- ZnInGaO4 (indium gallium zinc oxide) in R3m, Li atom occupying a Ga lattice site (LiGa), ordered structure, -2 charge state, defect concentration 1×10²⁰ cm⁻³, electron-phonon scattering neglected: HSE06 (partly with r2SCAN force constants) + T-matrix and Boltzmann transport (remark: the same calculation in r2SCAN missed its lab check on dopants that give free carriers; the defect's scattering is probably a little low; the real, disordered material conducts heat much less well) lattice thermal conductivity at 300 K (perpendicular to c) 24.0 W/(m K), lattice thermal conductivity at 300 K (along c) 16.7 W/(m K)
- SiO2(101) (α-cristobalite, 4.9 single silanols/nm²), band of the C-H stretch of CH2 bonded to C and N (the higher in wavenumber of 2 such; one mode per cell) at the reacting site after the step O-H* + Hf(NEtMe)4 → O-Hf(NEtMe)3* + HNEtMe, computational cell 1.6 nm² in area: rev-vdW-DF2 (remark: the product may have lower forms) mean length of the stretching bonds 1.106 Å